First-principles data

Task: estimate the r2SCAN result for the Cd-Sn pair (Cd_In–Sn_In) in zinc-blende InP [F-43m, #216] (in the q = 0 charge state) (remark: such values missed their lab check, which had only other elements; one k-point can split like atoms by about 0.3 eV).
Answer: average initial-state In 3d core-level shift (CLS, binding-energy scale) from pristine bulk for 2 atoms in the shell 5.5 Å from the defect center, lower in value of the shell's 2 environments -0.13 eV, initial-state In 3d core-level binding energy shift relative to the pristine crystal, averaged over 2 atoms at 5.5 Å from the defect center (higher value of 2 inequivalent site types at that distance) 0.14 eV and initial-state chemical shift of the indium 3d binding energy for one atom 6.2 Å from the centre of the defect, referenced to the perfect lattice -0.12 eV